{"compound": "InThMo2N5", "space_group": "P2", "method": "r²SCAN", "density ρ [g/cm3]": 8.72, "energy relative to competing phases [meV/atom]": 142, "cohesive energy of the solid [eV/atom]": 5.56, "DOS at the Fermi level [per eV per atom]": 0.13}
{"compound": "Na2Cd2OTe2", "space_group": "I4/mmm", "method": "GGA-PBEsol", "density ρ [g/cm3]": 5.57, "energy relative to competing phases [meV/atom]": 44}
{"compound": "SrSc2IrO6", "space_group": "P2_1/c", "method": "r²SCAN", "density ρ [g/cm3]": 6.12, "energy relative to competing phases [meV/atom]": 72, "cohesive energy of the solid [eV/atom]": 6.21}
{"compound": "Nb3CrZn2C", "space_group": "Fd-3m", "method": "GGA-PBEsol", "density ρ [g/cm3]": 8.12, "energy relative to competing phases [meV/atom]": 105, "DOS at the Fermi level [per eV per atom]": 0.63}
{"compound": "Na7Ni3Al10O24", "space_group": "Amm2", "method": "r²SCAN", "density ρ [g/cm3]": 3.77, "cohesive energy of the solid [eV/atom]": 5.32}
{"compound": "Co3Ni4", "space_group": "I4/mmm", "method": "r²SCAN", "density ρ [g/cm3]": 9.22, "energy relative to competing phases [meV/atom]": 19, "cohesive energy of the solid [eV/atom]": 4.69, "DOS at the Fermi level [per eV per atom]": 0.88}
{"compound": "CaGa2Te4", "space_group": "I422", "method": "r²SCAN", "density ρ [g/cm3]": 5.16, "cohesive energy of the solid [eV/atom]": 3.20}
{"compound": "Mg3TiSe5", "space_group": "P2_1/m", "method": "r2SCAN+rVV10", "density ρ [g/cm3]": 4.48, "energy relative to competing phases [meV/atom]": 24, "cohesive energy of the solid [eV/atom]": 4.05, "DOS at the Fermi level [per eV per atom]": 0.03}
{"compound": "C3HBN", "space_group": "P-3m1", "method": "r2SCAN+rVV10", "density ρ [g/cm3]": 2.46, "energy relative to competing phases [meV/atom]": 40, "cohesive energy of the solid [eV/atom]": 6.58}
{"compound": "Na2Mg6(CO3)7", "space_group": "P-3c1", "method": "r²SCAN", "density ρ [g/cm3]": 2.96, "energy relative to competing phases [meV/atom]": 10, "cohesive energy of the solid [eV/atom]": 5.63}
{"compound": "TiNi3", "space_group": "R-3m", "method": "r²SCAN", "density ρ [g/cm3]": 8.16, "energy relative to competing phases [meV/atom]": -93, "cohesive energy of the solid [eV/atom]": 5.12, "DOS at the Fermi level [per eV per atom]": 0.24}
{"compound": "MgMn2Pd3", "space_group": "P4/mmm", "method": "r²SCAN", "density ρ [g/cm3]": 8.23}
{"compound": "Sc5C2", "space_group": "P2_1/m", "method": "r²SCAN", "density ρ [g/cm3]": 3.15, "energy relative to competing phases [meV/atom]": 17, "cohesive energy of the solid [eV/atom]": 5.53, "DOS at the Fermi level [per eV per atom]": 0.62}
{"compound": "Ba2PF", "space_group": "Pnma", "method": "r²SCAN", "density ρ [g/cm3]": 4.00, "energy relative to competing phases [meV/atom]": 38, "cohesive energy of the solid [eV/atom]": 4.39}
{"compound": "AgFeO(SeO3)", "space_group": "Pnma", "method": "r2SCAN+U+rVV10", "density ρ [g/cm3]": 5.74, "energy relative to competing phases [meV/atom]": 127}
{"compound": "ScCr2As2", "space_group": "P4/nmm", "method": "r2SCAN+rVV10", "density ρ [g/cm3]": 5.70, "energy relative to competing phases [meV/atom]": 79, "cohesive energy of the solid [eV/atom]": 4.30, "DOS at the Fermi level [per eV per atom]": 0.26}
{"compound": "Ti3VO5", "space_group": "Cm", "method": "r²SCAN", "density ρ [g/cm3]": 5.02, "energy relative to competing phases [meV/atom]": 61, "cohesive energy of the solid [eV/atom]": 6.50, "DOS at the Fermi level [per eV per atom]": 0.27}
{"compound": "silicon(II) oxide (SiO)", "space_group": "C2", "method": "r²SCAN", "density ρ [g/cm3]": 2.46, "energy relative to competing phases [meV/atom]": 52, "cohesive energy of the solid [eV/atom]": 5.97, "experimental value": "SiO (phase not stated): density 2.15 g/cm³"}
{"compound": "BaCu2O3", "space_group": "I41/amd", "method": "r2SCAN+U", "density ρ [g/cm3]": 6.01, "energy relative to competing phases [meV/atom]": 36}
{"compound": "Cs2TlErBr6", "space_group": "P2_1/c", "method": "r2SCAN+rVV10", "density ρ [g/cm3]": 4.77, "energy relative to competing phases [meV/atom]": 17}
{"compound": "BiAl3Te6", "space_group": "P-1", "method": "r2SCAN+rVV10", "density ρ [g/cm3]": 5.16, "energy relative to competing phases [meV/atom]": 45, "cohesive energy of the solid [eV/atom]": 3.30}
{"compound": "Pt3RhO5", "space_group": "P42/m", "method": "r²SCAN", "density ρ [g/cm3]": 11.40, "energy relative to competing phases [meV/atom]": 57, "cohesive energy of the solid [eV/atom]": 4.67, "DOS at the Fermi level [per eV per atom]": 0.27}
{"compound": "strontium zincate (SrZnO2)", "space_group": "Cmcm", "method": "r2SCAN+U", "density ρ [g/cm3]": 5.58}
{"compound": "Zr3CoC", "space_group": "Cmcm", "method": "r²SCAN", "density ρ [g/cm3]": 6.84, "energy relative to competing phases [meV/atom]": 70, "cohesive energy of the solid [eV/atom]": 6.38, "DOS at the Fermi level [per eV per atom]": 0.68}